amorphous InGaZnO4, Ga atom (bonded to 4 O; to 5 O without the defect; 3.48 Å from the defect) at an O vacancy (charge +2; the missing O was bonded to 1 In, 1 Ga and 1 Zn; nearest metals Ga at 2.1 Å, Zn at 2.1 Å, In at 2.5 Å, Ga at 3.0 Å and Zn at 3.4 Å) by LAK on r2SCAN geometries (remark: such values missed their lab check; a learned potential made the glass) → ⁷¹Ga quadrupole coupling constant (C_Q) 28.4 MHz